DFT results

Crystal & Space group & Theory & Average electron effective mass [mₑ] \\
\hline
Ca4Sb2S & I4/mmm & AK13 & 0.54 \\